DFT results

At the DFT-LDA level, orthorhombic Ti₄NiC₂ (titanium nickel carbide) (#63) shows a density of states within about 0.4 eV of the Fermi level of 0.621 states/eV per atom.
According to HSE06 hybrid DFT, tetragonal Sr₂Pd₄As₃ (strontium palladium arsenide) (#119) has a calculated band gap of 0.00 eV.
According to TM, the (112̄0) face of trigonal SrMgCu₂Zn₂ intermetallic (#164) (8.6 Å thick film) has a work function of 3.56 eV.
At the DFT (PBEsol) level, lithium on the gold site in tetragonal Sc₄AuGa₃ intermetallic (#123) (site fraction 1/4) shows a substitution energy of 1.19 eV.
According to PET-OMAD-S (machine-learned potential), Cs2KRbTeSe5 (Cm) has a volume of 34.0 Å³ per atom.
At the DFT-LDA level, the (110) face of orthorhombic Ga2 N1 P1 (#26) (9.1 Å thick film) shows a calculated smallest direct gap of 1.469 eV.
At the optB86b-vdW level, tetragonal MnAu₁₂Ag₃ intermetallic (#123) shows a spin polarisation near the Fermi level of -14.93 % and a largest spin moment on one atom of 4.000 μB.
At the DFT (PBEsol) level, neutral lithium in an interstitial position in trigonal Cs1 F6 K1 Se1 (#149) (supercell size: 27 atoms, reference: pure elements) shows a defect formation energy of 0.79 eV.
According to r2SCAN meta-GGA, strontium on the sodium site (site 2 of 2) in tetragonal Na₂CdSnS₄ (sodium cadmium tin sulfide) (#82) (site fraction 1/8) (remark: doubtful) has a net spin moment of the cell of 0.444 μB and a largest spin moment on one atom of 0.042 μB.
According to HSE06 hybrid DFT, Sn substituting for Si in ScCu2Si (Cmcm) (1 in 8) has a density of states within about 0.4 eV of the Fermi level of 0.338 states/eV per atom.
At the r2SCAN meta-GGA level, a neutral indium vacancy defect (site 1 of 2) in monoclinic Y₃Sc₂In₃N₈ (yttrium scandium indium nitride) (#12) (supercell size: 32 atoms, reference: pure elements) shows a defect formation energy of 5.59 eV.
According to HSE06 hybrid DFT, tetragonal MgCu₂SnTe₄ (magnesium copper tin telluride) (#121) has a calculated gap between filled and empty levels of 0.901 eV.
At the PBEsol+DMFT level, the (100) face of tetragonal HfFeNiSi₂ (hafnium iron nickel silicide) (#119) (5.5 Å thick film) shows a largest lasting moment of a d shell in the paramagnet of 0.926 μB, a largest instantaneous moment of a d shell of 1.888 μB and a mass enhancement of the quasiparticles of 1.726.
According to PET-OMAD-S+D3(BJ) (machine-learned potential), a sheet of ScSe2 (P-1) (3 layers) has a cleavage energy of 0.76 J/m².
According to DFT (PBEsol), carbon on the oxygen site in tetragonal zinc orthosilicate (#122) (site fraction 1/16) has a calculated widest gap near the Fermi level of 1.103 eV and a calculated gap between filled and empty levels of 0.849 eV. When undoped Zn2SiO4 (willemite, R-3) is measured, the band gap is 5.4 eV.
At the DFT-LDA level, the (001) face of cubic hafnium(IV) sulfide (#227) (7.7 Å thick film) shows an ionization potential of 5.96 eV.
According to SevenNet-0 (machine-learned potential), the (110) face of cubic CaLaPdAu intermetallic (#216) (7.6 Å thick film) has a surface energy of 0.49 J/m².
According to r2SCAN meta-GGA, cobalt on the titanium site in titanium(IV) oxide-II (Co doping level: 6.25%) (remark: doubtful: the run may have ended in a false, metastable or unconverged electronic or spin state) has a lattice constant a of 4.540 Å, a lattice constant b of 5.516 Å, a lattice constant c of 4.890 Å, a mean distance from the doped site to its 6 nearest neighbours of 1.969 Å and a change in volume per atom of -0.146 %.
According to HSE06 hybrid DFT, cubic Hf1 K2 O6 Po1 (#225) has a calculated widest gap near the Fermi level of 2.578 eV and a calculated gap between filled and empty levels of 2.170 eV.
According to r2SCAN meta-GGA, the (110) surface of Sc4RhGa3 (P4/mmm) (11.6 Å film) has a surface energy of 1.33 J/m².
At the PET-OMAD-S (machine-learned potential) level, Pd10Au2In3Bi (Pmmm) shows a bulk modulus of 154 GPa.
According to r2SCAN+SOC, the (112̄0) face of rhombohedral RbCeSe₂ (rubidium cerium selenide) (#166) (4.3 Å thick film) has an ionization potential of 3.45 eV.
According to HISS, the (112̄0) face of trigonal Br1 Ca2 H3 (#164) (11.6 Å thick film) has a calculated smallest direct gap of 3.219 eV.
According to BLYP, neutral fluorine in an interstitial position in cubic potassium hexahydridosilicate (#225) (calculated in a cell of 36 atoms) has a net spin moment of the cell of 0.926 μB and a largest spin moment on one atom of 0.197 μB.